Computed values

According to r2SCAN+rVV10, the band of the Si-O stretch of OH bonded to Si (mixed with the motion of the slab's own bonds; 2 modes per cell) at the reacting site before the step O-HfBr3* + H → O-HfBr2* + HBr (earlier: HfBr4 binds at O-H and loses Br as HBr) on OH-terminated α-cristobalite SiO2(101) with 4.9 single Si-OH groups per nm² (computational cell 1.6 nm² in area) (remark: not checked against measurements) has an out-of-plane IR intensity per cell of 36 km/mol.
According to PBEsol, the band of the Si-O stretch of O bonded to Ga and Si (mixed with the scissor of SiH2 bonded to two O; one mode per cell) at the reacting site after the step O-SiH3* + H2O → O-SiH2(OH)* + H2 (earlier: SiH3(NiPr2) binds at O-H and loses NiPr2 as HNiPr2) on amorphous InGaZnO4 with 6.9 OH/nm² (computational cell 1.2 nm² in area) (remark: not checked against measurements; one small patch, and a learned potential made the glass; the product may have lower forms) has an out-of-plane IR intensity per cell of 2.8 km/mol.
At the rev-vdW-DF2 level, the band of the antisymmetric C-H stretch of CH3 bonded to N (the 3rd highest in wavenumber of 3 such; 2 modes per cell) at the reacting site after the step SiMe2(NMe2)2 → SiMe2(NMe2)* + NMe2* on (-111)-oriented monoclinic HfO2 with a bare surface (computational cell 1.3 nm² in area) (remark: not checked against measurements; the product may have lower forms) shows an out-of-plane IR intensity per cell of 30 km/mol.
At the PBEsol level, the band of the rock of CH3 bonded to Si (mixed with the antisymmetric Si-C stretch of CH3 bonded to Si; the 3rd highest in wavenumber of 3 such; 3 modes per cell) at the reacting site after the step SiMe3(NMe2) → SiMe3* + NMe2* on uncovered GaAs(110) (computational cell 1.4 nm² in area) (remark: not checked against measurements; the product may have lower forms) shows an out-of-plane IR intensity per cell of 0.2 km/mol.